HSE06 + SOC gives hole-type charge carriers in macedonite (PbTiO3) a thermopower at 900 K for a doping level of 1e+18 cm⁻³ of 627 uV/K, a thermopower at 900 K for a doping level of 1e+19 cm⁻³ of 430 uV/K, a thermopower at 900 K for a doping level of 1e+20 cm⁻³ of 237 uV/K and a thermopower at 900 K for a doping level of 1e+21 cm⁻³ of 86 uV/K.
hybrid DFT (HSE06) predicts that orthorhombic Ba1 F22 Nb2 Xe5 (Fmmm) has a high-frequency dielectric constant ε∞ of 2.27, a refractive index of 1.51, a birefringence of 0.117, a sub-bandgap reflectance of 0.041 and an electronic polarizability volume of 41.4 Å³ per formula unit.
DFT (r2SCAN) gives hexagonal Cd1 S1 (P6_3mc) a slope of the CB edge energy vs. temperature at T = 300 K in a fixed cell of -0.22 meV/K, a zero-point shift ΔE_CBM excluding lattice expansion of -36 meV and a phonon-induced CBM shift at T = 300 K in a fixed cell of -87 meV.
HSE06 + SOC gives n-type carriers in orthorhombic Ca2 O7 Ta2 (Cmc2_1) a thermopower at 300 K for a doping level of 1e+18 cm⁻³ of -484 uV/K, a thermopower at 300 K for a doping level of 1e+19 cm⁻³ of -289 uV/K, a thermopower at 300 K for a doping level of 1e+20 cm⁻³ of -116 uV/K and a thermopower at 300 K for a doping level of 1e+21 cm⁻³ of -18 uV/K.
DFT (r2SCAN) predicts that Sr7H12Cl2 (P-6) has a ΔE_hull of 0.0 meV/atom, a cohesive energy of the solid of 3.06 eV atom⁻¹ and a ρ of 3.42 g/cm³.
r²SCAN+rVV10 gives triclinic C12H10Cl2HgN2O4 (P-1) (remark: without LO-TO splitting) a highest optical phonon frequency at Γ of 3193 cm-1.
DFT (r2SCAN) gives the Ti(2p) photoemission peak of tetragonal Cu1 Ti2 (I4/mmm) (reference: titanium, in space group 194) a core-level binding energy referenced to the Fermi level of 453.87 eV, a core-level shift of 0.07 eV, a ΔBE (initial-state contribution) of -0.01 eV and a final-state contribution to the CLS of 0.08 eV.
HSE06 + SOC gives hole-type charge carriers in NZP-type CdZr4(PO4)6 a thermopower at 900 K for a doping level of 1e+18 cm⁻³ of 765 uV/K, a thermopower at 900 K for a doping level of 1e+19 cm⁻³ of 567 uV/K, a thermopower at 900 K for a doping level of 1e+20 cm⁻³ of 369 uV/K and a thermopower at 900 K for a doping level of 1e+21 cm⁻³ of 176 uV/K.
DFT (r2SCAN) gives triclinic Ge2 Na2 O7 Zr1 (P-1) a Fröhlich α (electrons) of 2.49, a binding energy of the electron polaron of 161 meV, a polaron mass for electrons of 0.80 m_0, a Fröhlich coupling constant α for holes of 8.66 and an average LO phonon energy of 62 meV.
r²SCAN+U predicts that rhombohedral F3 Ni1 (R-3) has a per cent change in a-axis length for a unit-cell volume change of 1 per cent of 0.49 and a percent c-axis strain at 1% volumetric strain of 0.03.
HSE06 + SOC predicts that hole-type charge carriers in orthorhombic La1 S3 Sc1 (Pnma) has a thermopower at 600 K for a doping level of 1e+18 cm⁻³ of 554 uV/K, a thermopower at 600 K for a doping level of 1e+19 cm⁻³ of 358 uV/K, a thermopower at 600 K for a doping level of 1e+20 cm⁻³ of 187 uV/K and a thermopower at 600 K for a doping level of 1e+21 cm⁻³ of 86 uV/K.
r²SCAN+rVV10 predicts that CuAlP2S6 (R3) (at 600 K) has an a-axis lattice thermal conductivity of a single 100 nm grain of 2.4 W/m-K, a lattice thermal conductivity along the b axis within a single 100 nm grain of 2.4 W/m-K and a c-axis κph within one 100 nm crystallite of 0.43 W/m-K.
r²SCAN + SOC predicts that n-type carriers in half-Heusler HfIrSb has a maximum PF/τ at 300 K with a Seebeck coefficient of at least 100 μV/K in magnitude of 1.7 ×10¹⁰ W/(m K² s).
r²SCAN + SOC gives n-type carriers in ferroelectric Sn2P2S6 a peak relaxation-time-normalized power factor at 300 K of 8.2 ×10¹⁰ W/(m K² s), a peak relaxation-time-normalized power factor at 600 K of 18 ×10¹⁰ W/(m K² s) and a peak relaxation-time-normalized power factor at 900 K of 24 ×10¹⁰ W/(m K² s).
HSE06 + SOC predicts that n-type carriers in rhombohedral S2 Tl1 Y1 (R-3m) has a peak relaxation-time-normalized power factor at 300 K of 14 ×10¹⁰ W/(m K² s), a peak relaxation-time-normalized power factor at 600 K of 37 ×10¹⁰ W/(m K² s) and a peak relaxation-time-normalized power factor at 900 K of 64 ×10¹⁰ W/(m K² s).
r²SCAN + SOC predicts that hole-type charge carriers in tetragonal Ag1 Al1 Mg2 Se4 (I-42m) has a peak relaxation-time-normalized power factor at 300 K of 24 ×10¹⁰ W/(m K² s), a peak relaxation-time-normalized power factor at 600 K of 30 ×10¹⁰ W/(m K² s) and a peak relaxation-time-normalized power factor at 900 K of 34 ×10¹⁰ W/(m K² s).